Simulation summary

Crystal; Space group; Theory; Result
Rb2Cu3F8; C2/m, no. 12; r2SCAN+U; mean atomic volume 16.3 A^3/atom
CeMnSi2; Cmcm, no. 63; r2SCAN meta-GGA; "stiffness coefficient c11 157 GPa; stiffness coefficient c12 44.5 GPa; stiffness coefficient c13 39.4 GPa; stiffness coefficient c22 168 GPa; stiffness coefficient c23 55.3 GPa; stiffness coefficient c33 161 GPa"
Ni4Pd5; Immm, no. 71; r2SCAN meta-GGA; bulk modulus 179 GPa
FeTiV4O12; C2, no. 5; r2SCAN+U shifted to the HSE06 gap; "computed absorption threshold measured from the band-gap energy 0.16 eV; threshold energy for direct absorption of 10 per micrometer 3.01 eV; direct optical absorption coefficient α at λ = 589 nm 3.5 per μm; ideal solar cell efficiency for a 0.5 μm thick absorber with direct absorption only 22.6 %"